| formula | space group | system | method | remark | result |
|---|---|---|---|---|---|
| elementary step IrF₆* → IrF₅* + F* on O-covered Ir(211) with 7.3 preadsorbed O atoms per nm² | - | surface cell area 1.09 nm² | harmonic transition-state theory on optB88-vdW//rev-vdW-DF2 | the same calculation in rev-vdW-DF2 missed its lab check on clean surfaces' barriers; the layer rearranges into a higher form than its reference, and a lower one may exist; any barrier to entering the layer is left out; may be too fast, as any rise to the separated fragments isn't counted | log10 of the reaction probability per collision from the gas (300 °C, if the layer doesn't block it) 0.0 |
| α-quartz SiO2 | P3221 | C on Si's site next to a vacancy of O, net spin 0 μB at charge 0 and 1 μB at charge -1, in a metastable form at charge -1 | HISS + one-dimensional multiphonon theory with HSE06 coupling | from an extrapolated curve; such values missed their lab check badly, and real capture can be far faster | direct multiphonon capture cross-section at 300 K (electron capture at charge 0) 4.7e-18 cm² |
| amorphous InGaZnO_x (In/Ga/Zn molar ratio 10/1/1) | - | In atom (bonded to 5 O; to 6 O without the defect; 2.39 Å from the defect) at an O vacancy (charge +2; the missing O was bonded to 4 In; nearest metals In at 2.1 Å, In at 2.4 Å, In at 2.4 Å, In at 2.7 Å and In at 3.6 Å) | r²SCAN | not checked against measurements; a learned potential made the glass; without the cell's charged background, about 0.2 eV higher per unit of positive charge; with the core hole its sign may differ | initial-state In 1s binding-energy shift (relative to its element's mean in the defect-free film) 0.17 eV; initial-state In 1s binding-energy shift (relative to the same atom without the defect) 0.32 eV |
| amorphous oxide of In and Zn in the atomic ratio 2:1 | - | O atom (bonded to 3 In and 1 Zn; 2.69 Å from the defect) at an O vacancy holding one H (charge +1; as H on metal; the missing O was bonded to 2 In and 2 Zn; nearest metals Zn at 1.8 Å, Zn at 2.0 Å, In at 2.1 Å, In at 3.0 Å and In at 3.7 Å) | r²SCAN | not checked against measurements; a learned potential made the glass; includes a lasting rearrangement of the glass; without the cell's charged background, about 0.2 eV higher per unit of positive charge; with the core hole its sign may differ | initial-state O 1s binding-energy shift (relative to its element's mean in the defect-free film) 0.80 eV; initial-state O 1s binding-energy shift (relative to the same atom without the defect) 0.45 eV |
| zincblende gallium arsenide | F-43m | Pt-on-Ga substitution, charge +1, spin 1, about Cs symmetry, nucleus: As with 4 Ga at 2.45 to 2.46 Å, 6.16 Å from the atom with the most spin, mean of 2 alike | HSE | the ground state is unsure; sensitive to the k-mesh; rough, as it's sensitive to the k-mesh | quadrupole coupling eQVzz/h of ⁷⁵As 10.5 MHz; field-gradient asymmetry η 0.62 |
| gaseous Si(iPr)Cl3 | - | name: trichloro(isopropyl)silane | binary-encounter-Bethe (BEB) theory on G0W0 levels//ωB97X-D3(BJ) | this method missed its lab check | peak total electron-impact ionization cross section 21.5 Å² |
| monoclinic zirconium dioxide | P2₁/c | pair made of a Ge-on-Zr substitution and a Ta-on-Zr substitution, charge 0, spin 1/2, about C1 symmetry, nucleus: O with 1 Ge at 1.84 Å and 2 Zr at 2.07 to 2.17 Å, 1.84 Å from the atom with the most spin | HSE | this charge is never the stable one | net p spin on the atom (in its PAW sphere) 0.066 electrons |
| w-aluminum nitride | - | pair made of a Ca-on-Al substitution and a Zn-on-Al substitution, charge -1, spin 1/2, about Cs symmetry, nucleus: Zn with 4 N at 1.99 to 2.03 Å, part of the defect, 2.03 Å from the atom with the most spin | HSE | the isotropic part lacks core polarization | isotropic ⁶⁷Zn hyperfine coupling a -20.7 MHz; axial ⁶⁷Zn hyperfine coupling b (A∥ = a + 2b) 2.79 MHz |
| zinc-blende InP | F-43m | Fe on In's site, charge -1, spin 2, about D2d symmetry, nucleus: P with 1 Fe at 2.43 Å and 3 In at 2.54 to 2.55 Å, 2.43 Å from the atom with the most spin, mean of 4 alike | PBEsol on HSE06 geometries | a mean over unlike nuclei or directions; another electronic state than HSE06's; the isotropic part lacks core polarization; in a test radical the isotropic part was over 25% off the all-electron value | isotropic ³¹P hyperfine coupling a 30.2 MHz; axial ³¹P hyperfine coupling b (A∥ = a + 2b) 3.00 MHz |
| reaction CuCl* → Cu* + Cl* on Al-terminated θ-CuAl2(001) precovered with 19.2 H per nm² | - | surface cell area 1.46 nm² | harmonic transition-state theory on RPBE//rev-vdW-DF2 | the barrier may be too high, as the path starts above the reactants' lowest state; the saddle has no imaginary mode on a rigid slab; the surface itself rearranges; the layer rearranges into a higher form than its reference, and a lower one may exist; the saddle is mainly another motion than the bond's breaking | log10 of the forward rate constant in s⁻¹ (200 °C) 3.4; log10 of the forward rate constant in s⁻¹ (300 °C) 4.9; log10 of the forward rate constant in s⁻¹ (400 °C) 6.0; log10 of the reaction probability per collision from the gas (300 °C, if the layer doesn't block it) 0.0 |
| AbbA CbbC Ga₂SeTe homobilayer of GaSe-type layers, sequence Te-Ga-Ga-Se / Se-Ga-Ga-Te from the bottom up | - | stacking listed bottom to top, anions in uppercase | r²SCAN+rVV10 | not checked against measurements | energy relative to AbbA BaaB stacking -4.87 meV per unit cell; interlayer spacing between the facing atomic planes 3.172 Å; interlayer shear mode of rigid layers 14.3 cm-1; interlayer breathing mode of rigid layers 22.1 cm-1 |
| amorphous In-Zn oxide (In:Zn = 1:2) | - | O atom (bonded to 2 In and 2 Zn at 1.96 to 2.16 Å), defect-free, quenched sample 4 | r²SCAN | such values missed their lab check; a learned potential made the glass | quadrupole coupling C_Q of ¹⁷O 0.76 MHz; field-gradient asymmetry η 0.75 |